RPBE//rev-vdW-DF2 gives a layer of C adatoms on Si-terminated PtSi (011) (axes b < a < c) (simulation cell of 1.58 nm² in the surface plane) (remark: not checked against measurements; the surface itself rearranges) a mean formation energy per adsorbate (10.1 per nm², against CH4(g) and H2(g)) of 3.57 eV.

rev-vdW-DF2//r²SCAN+rVV10 predicts that MoO2Cl2 adsorbed on a full inhibitor layer of ethanol (bound by EtOH + OH* → C2H5O* + H2O; 4.5 per nm²), less one molecule per cell, on hydroxylated m-ZrO$_2$(-111), bridging OH coverage 4.5 nm⁻² (lateral cell area: 1.33 nm²) (remark: not checked against measurements; includes a rearrangement of the surface) has a molecular adsorption energy (negative if bound) of -1.69 eV.